Crystal  Symmetry  Functional  Lowest optical phonon frequency at Γ (imaginary shown as negative) [cm^-1]  Average lattice thermal conductivity at 300 K [W/m·K]  Lattice thermal conductivity (κ_xx + κ_yy + κ_zz)/3 at 300 K with one isotope per element [W/m·K]  experiment
SC16 gallium monoarsenide  Pa-3, #205  PBEsol  60.70  11.72  11.79  GaAs (F-43m): thermal conductivity 0.46 W/(cm K) (high resistivity)